| formula | space group | case | method | remark | result |
|---|---|---|---|---|---|
| monoclinic HfO$_{2}$ | - | interstitial Ru atom, charge +1, spin 1/2, about Ci symmetry, nucleus: O with 4 Hf at 2.15 to 2.28 Å, 2.67 Å from the atom with the most spin, mean of 2 alike | r2SCAN on HSE06 geometries | - | atomic spin population (Voronoi partitioning) 0.063 electrons |
| diamond cubic Si | - | Cd on a lattice site, charge +1, spin 3/2, about Td symmetry, nucleus: Si with 4 Si at 2.35 Å, 7.72 Å from the atom with the most spin, mean of 12 alike | HSE06 | - | atomic spin population (Voronoi partitioning) 0.016 electrons; atomic s spin population ρ$_{s}$ (PAW sphere) 0.001 electrons; p-orbital spin population in the atom's PAW sphere 0.007 electrons; d-projected spin magnetization within the atom's PAW sphere 0.001 electrons |
| α-quartz SiO$_{2}$ | No. 154 | Se-for-O substitution, charge +1, spin 1/2, about C1 symmetry, nucleus: Si with 3 O at 1.58 to 1.59 Å and 1 Se at 2.28 Å, 2.28 Å from the atom with the most spin, mean of 2 alike | HSE06 | - | atomic spin population (Voronoi partitioning) -0.001 electrons; atomic s spin population ρ$_{s}$ (PAW sphere) -0.003 electrons; p-orbital spin population in the atom's PAW sphere -0.006 electrons |
| 4H-SiC | - | B-for-C substitution, 4H polytype, charge +1, spin 1, on the quasi-cubic site of C, about Cs symmetry, nucleus: Si with 3 C at 1.86 to 1.89 Å and 1 B at 2.01 Å, 2.01 Å from the atom with the most spin, mean of 2 alike | PBEsol on HSE06 geometries | the ground state is unsure | atomic spin population (Voronoi partitioning) 0.071 electrons |
| β-Si$_{3}$N$_{4}$ | - | Pt-for-Si substitution, charge +1, spin 1/2, about Cs symmetry, nucleus: Si with 4 N at 1.71 to 1.74 Å, 3.15 Å from the atom with the most spin | HSE06 | - | atomic spin population (Voronoi partitioning) 0.004 electrons; atomic s spin population ρ$_{s}$ (PAW sphere) 0.001 electrons; p-orbital spin population in the atom's PAW sphere 0.003 electrons; d-projected spin magnetization within the atom's PAW sphere 0.002 electrons |